1. α-cristobalite SiO2(101) with 4.9 Q3 silanols (single Si-OH) per nm², reaction Hf-O-H* + GaMe3 → Hf-O-GaMe2* + CH4 (next cycle's ligand exchange; following O-H* + HfCl4 → O-HfCl3* + HCl and then O-HfCl3* + H2O → O-HfCl2(OH)* + HCl and then O-HfCl2(OH)* + H2O → O-HfCl(OH)2* + HCl and then O-HfCl(OH)2* + H2O → O-Hf(OH)3* + HCl; the grafted Hf is bonded to one O and one OH of the surface), surface supercell of 1.63 nm²: RPBE//r2SCAN+rVV10 (remark: not checked against measurements) adsorption energy before reaction (negative if bound) 0.11 eV, reaction energy (from the separated reactants to the separated products) -0.72 eV, reaction energy (from the separated reactants to the separated products, at the best site found) -1.07 eV, reaction energy (from the separated reactants to the adsorbed products, before desorption) -0.66 eV, desorption energy of the gaseous product -0.06 eV